Within PBEsol+DMFT, the magnesium copper cadmium selenide MgCuCd2Se4 (I-42m) is found to have a largest paramagnetic-state d-shell local moment at long times of 0.054 μB, an instantaneous d-shell moment (maximum over sites) of 0.421 μB and a quasi-particle mass in units of the bare band mass of 1.019.
BeCdSSe (Pmn21) (+2.4% biaxial strain in the (001) plane, other dimensions held) was studied in DD-r²SCANH, where its computed minimum direct band gap equals 3.385 eV.
Within HSE12, BaNi2P2 (I4/mmm) (+2.4% biaxial strain in the (001) plane) (remark: without LO-TO splitting) is found to have a maximum zone-center phonon frequency (no LO-TO splitting) of 331 cm⁻¹.
Within MACE-MPA-0 (machine-learned potential), LaHgAsO (P4/nmm) is found to have an average volume per atom of 20 Å³ per atom.
Within DFT (LDA), ordered Na0.5Li0.5InO2 (I-4) is found to have an average electronic part of the relative permittivity of 3.953, a mean long-wavelength refractive index of 1.988 and a n_e − n_o of 0.072.
Within r²SCAN+rVV10, MnCu4In intermetallic (F-43m) (+3% uniaxial strain along [110]) is found to have an average volume per atom of 14 Å³ per atom.
ordered CuAl0.5Ga0.5Te2 (I-4) was studied in PET-OMAD-S (machine-learned potential), where its incompressibility equals 54 GPa.
Within DFT-HSE06, VW2MoSi8 (Pmmm) is found to have an average volume per atom of 13 Å³ per atom.
Within DFT-PBEsol, orthorhombic PtSi (Pnma) (-1.5% biaxial strain in the (100) plane) is found to have a largest Pt–ligand distance in the first coordination shell of 2.915 Å and a lattice strain perpendicular to the (100) planes of 1.538 %.
Within HISS+SOC, the cadmium zinc telluride Cd2ZnTe3 (P3m1) is found to have a computed VBM–CBM gap of 1.6 eV.
Al3Cd3SbAs2Se3 (Cm) was studied in DFT-PBEsol, where its hole conductivity effective mass (directional harmonic mean) equals 0.187 m0, its arithmetic mean of the Voigt and Reuss shear moduli equals 24.75 GPa, its Young's modulus (Voigt–Reuss–Hill average) equals 65.01 GPa, its largest normal-mode wavenumber at the simulation cell's Brillouin-zone center equals 339.0 cm⁻¹, its mixing enthalpy with respect to R3m CdAlAsSe and R3m CdAlSbSe equals -0.390 meV/atom and its Poisson's ratio ν_H in the Hill approximation equals 0.313.
anatase-type ZrO2 (I41/amd) (+1.2% biaxial strain in the (110) plane) was studied in DFT-r2SCAN, where its lowest zone-centre optic mode frequency (negative when imaginary) equals 125.4 cm⁻¹, its orientation-averaged phonon thermal conductivity at 300 K equals 14.32 W/(m·K), its 300 K lattice thermal conductivity (LTC) transverse to the c axis equals 17.05 W/(m·K), its c-axis lattice thermal conductivity at 300 K equals 8.859 W/(m·K) and its directionally averaged lattice thermal conductivity at 300 K without isotope scattering equals 14.47 W/(m·K). In the lab, unstrained ZrO2 (cubic, Fm-3m) shows a thermal conductivity of 2 W/(m K) (ceramic). In the lab, unstrained ZrO2 (fluorite, Fm-3m) shows a thermal conductivity of 2.1 W/(m K). In the lab, unstrained ZrO2 (phase not stated) shows a thermal conductivity of 1.97 W/(m K).